{"compound": "amorphous GeO2", "system": "reaction Ge-O + H2O → Ge-OH + H-O of one molecule with one Ge-O bond, mean over 3 typical bonds", "method": "rev-vdW-DF2 on r²SCAN+rVV10 geometries", "remark": "barely checked against measurements; a learned potential made the glass; probably about 0.2 eV too low, to judge by coupled cluster on molecules; at some sites the attacked bond doesn't fully break", "transition state energy E_TS (referenced to the free gas and pristine glass) [eV]": 0.83}
{"compound": "amorphous Al2O3 with 7.2×10¹⁴ OH/cm²", "system": "reaction [C2H3O2]* + Mo(C6H6)2 → [C2H3O2]Mo(C6H6)* + C6H6 at a full inhibitor layer of acetic acid (bound by AcOH + OH* → C2H3O2* + H2O; 5.4 per nm²), 1.11 nm² supercell", "method": "r²SCAN+rVV10", "remark": "not checked against measurements; a structure isn't fully relaxed; from a constrained structure, not a true saddle; one patch of a glass that a learned potential made; the reference layer relaxed to a lower form; the slab has a lower form", "E_TS relative to the separated reactants [eV]": 1.02}
{"compound": "(110)-oriented silicon terminated with one hydrogen per topmost surface atom", "system": "reaction AsH3 → AsH2* + H* (opening one of the surface's Si-Si bonds), 1.25 nm² supercell", "method": "ωB97M-V//r²SCAN+rVV10 with a CCSD(T) cluster correction", "remark": "r2SCAN+rVV10 missed its lab check on barriers", "E_TS relative to the separated reactants [eV]": 2.15}
{"compound": "OH/NH-covered β-Si3N4(0001), with 6.0 OH nm⁻² and 6.0 NH nm⁻²", "system": "reaction O-H* + HfCl4 → O-HfCl3* + HCl at a full inhibitor layer of bis(dimethylamino)dimethylsilane (bound by SiMe2(NMe2)2 + H* → SiC4H12N* + C2H7N; 2.0 per nm²), less one molecule per cell,, 1.50 nm² supercell", "method": "HSE06-D3(BJ)//r²SCAN+rVV10", "remark": "not checked against measurements; from a constrained structure, not a true saddle; the slab has a lower form", "E_TS relative to the separated reactants [eV]": -0.34, "barrier height measured from the adsorbed state [eV]": 1.53, "ΔE‡ shift of the TS level by the inhibitor (inhibited − uninhibited, best site on each) [eV]": -0.36}
{"compound": "amorphous HfO2 with 6.7×10¹⁴ OH/cm²", "system": "reaction [CH3O3S]* + HfCl4 → Cl* + [CH3O3S]HfCl3* at a full inhibitor layer of methanesulfonic acid (bound by MeSO3H + OH* → CH3SO3* + H2O; 4.2 per nm²), less one molecule per cell,, 1.19 nm² supercell", "method": "r²SCAN+rVV10", "remark": "not checked against measurements; one patch of a glass that a learned potential made; other bonds change too; the reference layer relaxed to a lower form", "E_TS relative to the separated reactants [eV]": -0.42, "barrier height measured from the adsorbed state [eV]": 0.83, "ΔE_rxn (separated reactants → adsorbed products) [eV]": -0.86}
{"compound": "bare (100) face of TiN", "system": "reaction Ru(tmm)(CO)3 → Ru(tmm)(CO)2* + CO* (Ru(tmm)(CO)3 = tricarbonyl(trimethylenemethane)ruthenium) at a full inhibitor layer of trimethoxy(propyl)silane (bound by Si(nPr)(OMe)3 → SiC5H13O2* + CH3O*; 1.7 per nm²), less one molecule per cell,, 1.78 nm² supercell", "method": "r²SCAN+rVV10", "remark": "not checked against measurements", "E_TS relative to the separated reactants [eV]": -0.67, "barrier height measured from the adsorbed state [eV]": 1.02, "ΔE‡ shift of the TS level by the inhibitor (inhibited − uninhibited, best site on each) [eV]": 0.10, "ΔE_rxn (separated reactants → adsorbed products) [eV]": -0.99}
{"compound": "amorphous SiO2 with 4.1×10¹⁴ OH/cm²", "system": "reaction Ru(tmm)(CO)3 → Ru(tmm)(CO)2* + CO (Ru(tmm)(CO)3 = tricarbonyl(trimethylenemethane)ruthenium) at a full inhibitor layer of methanesulfonic acid (bound by MeSO3H + OH* → CH3SO3* + H2O; 3.4 per nm²), less one molecule per cell,, 1.45 nm² supercell", "method": "ωB97M-V//r²SCAN+rVV10", "remark": "not checked against measurements; one patch of a glass that a learned potential made; the slab has a lower form", "E_TS relative to the separated reactants [eV]": 0.86, "barrier height measured from the adsorbed state [eV]": 1.72, "ΔE‡ shift of the TS level by the inhibitor (inhibited − uninhibited, best site on each) [eV]": 0.02}
{"compound": "bare Ru(0001)", "system": "reaction Ru(tmm)(CO)3 → Ru(tmm)(CO)2* + CO* (Ru(tmm)(CO)3 = tricarbonyl(trimethylenemethane)ruthenium) at a full inhibitor layer of ethanethiol (bound by EtSH → C2H5S* + ½ H2; 6.3 per nm²), less one molecule per cell,, 1.57 nm² cell", "method": "r²SCAN+rVV10", "remark": "not checked against measurements; the inhibitors move aside, over an unknown barrier; the top may be a constrained point on the way into the layer", "E_TS relative to the separated reactants [eV]": 1.29, "ΔE‡ shift of the TS level by the inhibitor (inhibited − uninhibited, best site on each) [eV]": 5.23}
{"compound": "bare W(110)", "system": "reaction [C2H5O]* + Mo(NtBu)2(NMe2)2 → NMe2* + [C2H5O]Mo(NtBu)2(NMe2) (Mo(NtBu)2(NMe2)2 = bis(tert-butylimido)bis(dimethylamido)molybdenum) at a full inhibitor layer of ethanol (bound by EtOH → C2H5O* + ½ H2; 6.7 per nm²), 1.48 nm² cell", "method": "optB88-vdW//r²SCAN+rVV10", "remark": "not checked against measurements; a higher saddle may lie on the way; an inhibitor lifts off the surface, over an unknown barrier; from a constrained structure, not a true saddle", "E_TS relative to the separated reactants [eV]": 1.84, "barrier height measured from the adsorbed state [eV]": 2.91}
{"compound": "bare molybdenum(110)", "system": "reaction MoCp2H2 → MoH(C5H5)2* + H* (MoCp2H2 = bis(cyclopentadienyl)dihydridomolybdenum) at a full inhibitor layer of (dimethylamino)trimethylsilane (bound by SiMe3(NMe2) → SiC5H14N* + ½ H2; 2.0 per nm²), less one molecule per cell,, 1.54 nm² supercell", "method": "r²SCAN+rVV10", "remark": "not checked against measurements; from a constrained structure, not a true saddle; the true top may be higher", "E_TS relative to the separated reactants [eV]": -3.16, "ΔE‡ shift of the TS level by the inhibitor (inhibited − uninhibited, best site on each) [eV]": 0.11}
{"compound": "bare copper(111)", "system": "reaction [C4H9S]* + AlCl3 → Cl* + [C4H9S]AlCl2 at a full inhibitor layer of butanethiol (bound by BuSH → C4H9S* + ½ H2; 6.1 per nm²), 1.48 nm² supercell", "method": "rev-vdW-DF2//r²SCAN+rVV10", "remark": "not checked against measurements", "E_TS relative to the separated reactants [eV]": 1.81, "barrier height measured from the adsorbed state [eV]": 2.19, "ΔE_rxn (separated reactants → adsorbed products) [eV]": 1.71, "ΔE, separated reactants → separated products [eV]": 0.99}
{"compound": "Si2N2O glass", "system": "reaction Si-N + HBr → Si-Br + H-N of one molecule with one Si-N bond, cleavage of one 1.73 Å bond selected for a low-lying TS, attacked Si coordinated to 1 O and 3 N, departing N to 3 Si at 93° and 156° relative to the cleaved bond", "method": "r²SCAN on r²SCAN+rVV10 geometries", "remark": "barely checked against measurements; a learned potential made the glass; probably about 0.2 eV too low, to judge by coupled cluster on molecules; the highest of 2 saddles; the attacked bond doesn't fully break; a higher saddle may lie on the way", "transition state energy E_TS (referenced to the free gas and pristine glass) [eV]": 1.54, "barrier height from the molecule's lowest-energy configuration adjacent to the bond [eV]": 0.49}